DFT results

La<sub>4</sub>Pt<sub>4</sub>MgIn (P4/m, #83) | PET-OMAD-S (machine-learned potential) | mean atomic volume 24 Å³ per atom